DFT results

Formula & Symmetry & measured & Method & Result \\
\hline
tetragonal CrPdAu$_{6}$ & P4/mmm & - & r²SCAN & calculated fundamental gap including spin–orbit effects 0.00 eV \\
monoclinic MgCoCm$_{2}$O$_{6}$ & P2$_{1}$/c & - & r2SCAN+U shifted to the HSE06 gap & calculated onset energy in excess of the band gap E$_{g}$ 0.12 eV; direct-transition absorption onset at α = 10 × 10⁴ cm⁻¹ 2.76 eV; α$_{direct}$ at λ = 589 nm 0.00 per μm; ideal solar cell efficiency η (thickness L = 0.5 μm, direct absorption) 9.0 % \\
rhombohedral Ti$_{2}$GaN & R$\bar{3}$m & Ti2GaN (P63/mmc): bulk modulus = 189 GPa (anvil cell compression) & r²SCAN & bulk modulus B$_{0}$ 168 GPa \\
orthorhombic V$_{3}$SiC & Cmcm & - & r²SCAN & Re ε$_{r}$ at 633 nm wavelength -1.8; dielectric loss factor ε″ at 633 nm wavelength 22 \\
Cs2Pa(BO3)2 & R-3m & - & r²SCAN & ΔE$_{hull}$ 8 meV/atom; E$_{coh}$ 6.18 eV/atom; ρ 5.44 g/cc; formation energy with SOC -2.804 eV/atom \\
NiPt3Cu12 & P4/mmm & - & r²SCAN & plasma energy 6.01 eV; square root of the mean-square Fermi velocity 6.36 ×10⁵ m/s; ρ·λ 9.57 ×10⁻¹⁶ Ω m²; plasma frequency along the direction where it is lowest 5.91 eV; ħω_p (max) 6.07 eV; product of resistivity and electron mean free path along the most favourable axis 9.48 ×10⁻¹⁶ Ω m² \\
rhombohedral K$_{7}$BaY$_{2}$B$_{15}$O$_{30}$ & R32 & - & r²SCAN & formation energy -2.73 eV/atom \\
triclinic LaCuW$_{2}$O$_{8}$ & P$\bar{1}$ & - & r2SCAN shifted to the HSE06 gap & refractive index at 32° from [001] at a wavelength of 589 nm 2.17; refractive index at 589 nm for light polarized at 19° to b 2.33; refractive index at 589 nm in a direction 22° from the a axis 2.43 \\